* Al5GaAs5P (Cm): PBE D(E) averaged from about 0.4 eV below to about 0.4 eV above E_F 0.271 states/eV per atom, E_mix (ref. GaAl5As6 and GaAl5P6, both C2/m) 1.900 meV atom⁻¹
* 1T-PdTe2, neutral Te antisite on the Pd site, 27-atom cell, Pd-rich: SevenNet-l3i5 (machine-learned potential) E_form 1.99 eV
* ordered Ge0.2Si0.8 (C2), neutral O interstitial, 30-atom cell: r²SCAN theoretical largest gap near E_F 0.861 eV, theoretical E_gap (HOMO-LUMO) 0.861 eV [measured: Ge0.2Si0.8 (alloy, amorphous): optical gap 1.62 eV (film, hydrogenated (a-Si1-xGex:H), glow discharge)]
* beta-AlGaO3, (100) face, 11.8 Å film: vdW-DF (remark: doubtful: it includes the strain energy of another functional's geometry) surface energy 0.85 J/m2
* In2NAs (Pmn21), (100) face, 3.9 Å film: r²SCAN theoretical lowest direct band-gap energy E_dir 1.875 eV
* Li2AgP (P63/mmc): LDA (VWN) D(E) averaged from about 0.2 eV below to about 0.2 eV above E_F 0.073 states/eV per atom
* PtGe2 (Pnnm), neutral native Pt interstitial, 24-atom cell, Pt-rich: PBE (remark: doubtful: it includes the strain energy of another functional's geometry) E_form 2.03 eV
* cubic NiO, (001) face, 6.3 Å film: vdW-DF-cx (remark: not the ground state) net magnetic moment μ 0.57 Bohr magnetons per atom